Calculated properties

## Cd6 S1 Se2 Te3 in C222, N atom occupying a Se lattice site (N(Se)), 1 in 4
DFT-r2SCAN results
lattice constant a: 6.145 Å
lattice constant b: 18.51 Å
lattice constant c: 6.276 Å
mean distance from the doped site to its 4 nearest neighbours: 2.177 Å
change in volume per atom: -4.958 %

## ordered GeSe0.75Te0.25 in P21/m, 2D form, 2 layers
rev-vdW-DF2 results
cleavage energy: 0.44 J/m2

## Br1 H1 O1 Sr1 in P63mc, (11-20)-oriented surface, 6.2 Å film
DFT-r2SCAN results
electron affinity: 1.41 eV

## P4 Sc5 Se1 in I4/m
PET-OMat-S (machine-learned potential) results
energy of formation: -1.58 eV/atom